According to harmonic transition-state theory on r²SCAN+rVV10//rev-vdW-DF2, the reaction IrCp(CO)2* → Ir(cyclo[CCHCHCHCH])(CO)2* + H* on Si-terminated IrSi(011) (axes b < a < c) (remark: the same calculation in rev-vdW-DF2 missed its lab check on barriers; an adsorbate's ring lies on the surface, and has nearly left its metal) has a log10 of the backward rate constant in site⁻¹ s⁻¹ at 300 °C and unit coverages of -0.5. According to HSE06 on r²SCAN+rVV10 geometries, orthorhombic Hf0.5Zr0.5O2 (space group Pbca, antipolar) (film constrained in plane to the (101) net of the polar phase, biaxially strained by -3%, own lowest-energy orientation, alloy modeled by one Hf16Zr16O64 SQS) (remark: not checked against measurements) has an E_HOMO − E_HOMO(polar Pca2_1 film), anion-aligned of -0.07 eV and an anion-aligned conduction band edge, with the polar Pca21 film's conduction band edge as zero of -0.16 eV. According to transition-state theory on RPBE, a lone W adatom on the Pt-alloyed Cu(100) surface, with Pt in 25% of top-layer sites (remark: not checked against measurements; the search for paths was incomplete; a lower route may have been missed; a lower site may have been missed; the adatom is metastable, as it's lower once it enters or rearranges the surface; a saddle lies slightly off the traced path; functionals disagree on its spin; the added element's arrangement is assumed; the prefactor is assumed, and may be tenfold off) has a hopping rate per path in the easiest direction at 25 °C of 1.5 s⁻¹, a hopping rate per path in the easiest direction at 100 °C of 650 s⁻¹, a hopping rate per path in the easiest direction at 250 °C of 710000 s⁻¹ and a hopping rate per path in the easiest direction at 400 °C of 3.6e+07 s⁻¹. According to r²SCAN ΔSCF on r²SCAN+rVV10 geometries, an O atom (in C10H26MoN3O; bonded to H and Mo; accepting 2 H bonds from O, donating an H bond to O) of the adsorbed product of the step O-Mo(NtBu)2(NMe2)* + H2O → O-Mo(NtBu)(NHtBu)(NMe2)(OH)* (earlier: Mo(NtBu)2(NMe2)2 binds at O-H and loses NMe2 as HNMe2) on α-cristobalite SiO2(101) with 4.9 single silanols per nm² (coverage 0.61 per nm²) (remark: not checked against measurements; the product may have lower forms) has an O 1s chemical shift referenced to the oxygen atom bonded to 2 H in the free H2O molecule of -3.47 eV, an initial-state contribution to the O 1s core-level shift relative to O bonded to 2 H in gas-phase H2O of -0.29 eV and a final-state term of ΔBE(O 1s) vs. gas-phase H2O (reference O bonded to 2 H) of -3.18 eV.